Computed values

* monoclinic Na2Si3O7 (space group P2_1/c, no. 14): r2SCAN number of electrons in occupied 3p states per Si atom 0.9, band center ε_3p − E_VBM of occupied Si states -4.81 eV, number of electrons in occupied 2p states per O atom 5.2, band center ε_2p − E_VBM of occupied O states -2.84 eV
* tetragonal Sn3AuPt4La2 (space group P-4m2, no. 115): r2SCAN ρλ figure of merit along the worst transport axis 46.2 ×10⁻¹⁶ Ω m²
* triclinic MgCuP2O7 (space group P-1, no. 2): r2SCAN K/G 1.94, longitudinal elastic wave velocity (v_l) 7.49 km/s, shear sound velocity 4.15 km/s, average sound velocity 4.62 km/s, Debye temp. 624 K, κ_L,min 1.8 W/m·K
* trigonal WAlScO6 (space group P-31c, no. 163): r²SCAN shifted to the HSE06 gap ordinary index n_o at 589 nm (E ⊥ c) 2.24, c-axis refractive index at 589 nm 2.18